Computed values

formula; space group; theory; computed band gap [eV]
Cd2RhNpO8; Cmmm; HSE06; 1.75
TaIrO₄; I4₁md, #109; HSE06; 2.52
ordered Sr₄Sb₀.₅As₂.₅; I4̄, #82; HSE06; 0.00
Rb₆HCl₂F₃; C2/m, #12; HSE06; 4.73
SrTeS₂; C2/c, #15; HSE06; 1.46
SnInF₃; Cmc2₁, #36; HSE06; 3.08
Tl₂K₃Br₅; C2/m, #12; HSE06; 4.45
NpCe₃Li₃S₈; R3̄m, #166; r2SCAN; 0.23